Bi2Mg2Yb (P-3m1), neutral interstitial O (O_{i}), referenced to the elemental phases, 30 atoms per supercell, biaxial ε∥ = -1.2% in (0001); MACE-MPA-0 (machine-learned potential); formation enthalpy: -2.86 eV
SmSI-type hafnium nitride chloride, neutral interstitial Li (Li_{i}), +1.6% biaxial strain in the (0001) plane of the ordered structure, 24-atom supercell, referenced to the pure elements; r2SCAN+rVV10 (remark: doubtful: it includes the strain energy of another functional's geometry); formation enthalpy: -0.79 eV
Li4PtPdGa2 (R3m), neutral Ga-on-Pt antisite, 32-atom cell, from the pure elements; DFT-PBE; formation enthalpy: 1.25 eV
Al4CuRu (P4/mmm), neutral interstitial C (C_{i}), 24-atom cell, μi = μi(pure element); LAK (remark: doubtful: it includes the strain energy of another functional's geometry); formation enthalpy: 1.02 eV
CrMoN2 (P3m1), neutral missing N atom (VN) (site 1 of 4), 32-atom cell, μi = μi(pure element); DFT-PBE (remark: doubtful: it includes the strain energy of another functional's geometry); formation enthalpy: 0.93 eV
ScInAlN3 (P3m1), neutral In-on-Al antisite, 24-atom cell, from the pure elements; DFT-PBE (remark: doubtful: it includes the strain energy of another functional's geometry); formation enthalpy: 3.96 eV
ordered In0.625Al0.375P0.25Sb0.75 (Pm), neutral interstitial F (F_{i}), 32-atom cell, μi = μi(pure element); DFT-PBEsol; formation enthalpy: -2.70 eV
ordered MoSe0.5Te1.5 (P3m1), neutral missing Se atom (VSe), 24-atom cell, μi = μi(pure element); MACE-MPA-0 (machine-learned potential) (remark: doubtful: it includes the strain energy of another functional's geometry); formation enthalpy: 2.84 eV